{"formula": "Li2ZnSnSe4", "sg": "Pc, monoclinic", "xc": "r2SCANh", "calculated least direct gap [eV]": 2.67, "observed": "band gap = 1.87 eV (monoclinic)"}